Computed values

isolated slab with 6 metal-atom layers built from bulk P42/nmc ZrO₂ in the (112) orientation, indexed on a 3.6 × 3.6 × 5.2 Å cell, bare, held to its symmetry / r²SCAN+rVV10 (remark: not checked against measurements; keeps its phase only while its symmetry is held) / average bond length of 3-fold coordinated surface O 2.18 Å / average Bader charge of surface O_3c -1.31 e